AgCuO (space group Cmme) by PBEsol (remark: doubtful) -> cell length b 7.554 Å, c lattice constant 3.923 Å
TaNbW2O8 (space group Cmm2), (010) biaxial strain, ε = +2% by r2SCAN (remark: doubtful: the cells may differ in a second way, such as a distortion that only some of them made, so their differences needn't come from the stated change) -> cell length b 6.880 Å, ρ_calc 9.003 g/cm3, mean nearest-neighbour distance 2.007 Å, minimum first-shell distance around O 1.926 Å, distance from oxygen to the furthest atom in its first coordination sphere 2.171 Å, strain component in the direction normal to (010) -1.486 %
AgCu5Sn2 (space group Pmm2) by r2SCAN (remark: doubtful: the k-mesh, or the interpolation on it, may be too coarse) -> cell length b 5.790 Å, c lattice constant 4.760 Å, minimum first-shell distance around Cu 2.606 Å, distance from copper to the furthest atom in its first coordination sphere 3.177 Å
SnGe2O6 (space group C2), (001) biaxial strain, ε = -1.2% by r2SCAN -> cell length b 4.880 Å, c lattice constant 5.893 Å, ρ_calc 4.599 g/cm3, mean nearest-neighbour distance 1.769 Å, minimum first-shell distance around O 1.738 Å, distance from oxygen to the furthest atom in its first coordination sphere 1.949 Å